Task: estimate the GFN1-xTB (tight binding) result for VNb7 (space group P4/mmm) (remark: without LO-TO splitting).
Answer: top optical phonon 213 cm-1

Task: estimate the DFT-PBEsol result for Pt5CoFe (space group R3m, rhombohedral) (+0.5% uniaxial strain along [0001]).
Answer: lattice constant a 2.710 Å, lattice constant c 46.59 Å, density 18.32 g/cm³, mean distance to the nearest neighbour 2.617 Å, shortest distance from Co to its first shell of neighbours 2.580 Å and longest distance from Co to its first shell of neighbours 2.710 Å

Task: estimate the DFT (r2SCAN) result for SnU (space group P63/mmc, hexagonal) (remark: doubtful: it relaxed to a cell whose proportions differ from the given one's by over 8%).
Answer: energy of formation 0.14 eV/atom

Q: What does DFT (r2SCAN) give for HfCoMnSi2 (space group I-4m2, tetragonal)?
A: The volume is 13.5 Å³/atom.

Q: What does HSEsol give for Cu2Sc2S5 (space group P42/m, tetragonal)?
A: The volume is 17.9 Å³/atom.

Task: estimate the HISS result for UAs (space group Fm-3m, cubic).
Answer: density of states within about 0.2 eV of the Fermi level 0.144 states/eV per atom, spin polarisation near the Fermi level 59.73 % and largest spin moment on one atom 2.737 μB
In experiments on it, the ordered moment is 1.9 μB (NaCl type, for U, type I phase, 63-127 K).

Task: estimate the DFT-PBEsol result for AlCo3Ta2 (space group Cmmm, orthorhombic).
Answer: energy of formation -0.29 eV/atom

Q: What does LAK give for MnW2Ti (space group P4/nmm, tetragonal) (+2.4% biaxial strain in the (001) plane, other dimensions held)?
A: The reflectance at 589 nm is 55.55 %, the refractive index at 589 nm is 4.145, the extinction coefficient at 589 nm is 3.290, the refractive index at 193 nm is 1.076 and the extinction coefficient at 193 nm is 2.928.